First-principles data

- hexagonal MnPtGa: DFT (r2SCAN) formation energy per atom -0.66 eV per atom